Task: estimate the MS-PBEl result for the neutral point defect V_Ni in Al1 Fe1 Ni1 Ti1 [F-43m] (32-atom supercell, referenced to the pure elements) (remark: doubtful: it includes the strain energy of another functional's geometry).
Answer: energy of formation 2.03 eV

Q: What does PET-OMat-S (machine-learned potential) give for the neutral point defect Pt_Si in Pt1 Si1 Y1 [Pnma] (24-atom supercell, referenced to the pure elements)?
A: The energy of formation is 0.20 eV.